[GGA-PBEsol] Mg3Hf2TiN6, (100) film, about 13 Å thick (on the ordered crystal's own axes): electron affinity = 3.08 eV
[MS1] tetragonal ScHf3Pt12 (No. 123), neutral Hf on the Pt site (HfPt) (site 1 of 5), 32-atom cell, μ_i = μ_i(pure element) (remark: doubtful: it includes the strain energy of another functional's geometry): formation energy = 1.04 eV
[DFT-LDA] hexagonal YAl3C3 (No. 194), substitutional Zn impurity at the Al site (ZnAl) (3-fold site), site fraction 1/24 (remark: doubtful: it includes the strain energy of another functional's geometry): substitution energy = 2.29 eV
[HSE] rhombohedral Ti2Ru3Sb2 (No. 160): computed band gap = 1.10 eV
[PET-MAD-S 1.6 (machine-learned potential)] trigonal RaCa2Sb2 (No. 164): shear modulus (Hill average) = 16.87 GPa, Young's modulus (Hill average) = 43.09 GPa, elastic constant C11 = 54.80 GPa, elastic constant C12 = 24.91 GPa, elastic constant C13 = 21.66 GPa, elastic constant C33 = 46.04 GPa
[r²SCAN] BaSc2As2 (I4/mmm), (101) surface, 8.3 Å film: work function = 3.08 eV
[HSE] tetragonal perovskite SrHfO3, substitutional Sb impurity at the Hf site (SbHf), site fraction 1/6: computed gap between filled and empty levels = 0.000 eV
[r2SCAN+D3(BJ)] orthorhombic Sr2CaAu(100) slab (No. 62), 11.9 Å thick film: computed band gap = 0.00 eV
[r2SCAN+D3(BJ)+SOC] Sr4SbAs (P4/mmm), Ba substituting for Sr, 1 in 16: density of states within about 0.4 eV of the Fermi level = 0.472 states/eV per atom
[HSE] orthorhombic Ca2PdCuAl4(010) slab (No. 38), 6.2 Å thick film: density of states within about 0.2 eV of the Fermi level = 0.608 states/eV per atom
[HSE] orthorhombic V5Si(100) slab (No. 65), 6.1 Å thick film: computed band gap = 0.00 eV
[HSE12] monoclinic W5Mo7 (No. 10), substitutional Pb impurity at the Mo site (PbMo) (site 4 of 4), site fraction 1/14: density of states within about 0.4 eV of the Fermi level = 0.348 states/eV per atom
[r²SCAN] tetragonal Pd12AgSn3 (No. 123), substitutional In impurity at the Sn site (InSn) (site 1 of 2), site fraction 1/6: substitution energy = 0.04 eV
[DFT-LDA] tetragonal K2YScTe8 (No. 89): formation energy = -0.92 eV/atom
[vdW-DF3-opt2] hexagonal Al2C (No. 194): density of states within about 0.4 eV of the Fermi level = 0.053 states/eV per atom
[r²SCAN] MgLaAgSi2 (I-4m2), neutral Ag vacancy, 25-atom cell: mean outward shift of the defect site's first shell of neighbours = -0.011 Å, largest shift of a host atom = 0.077 Å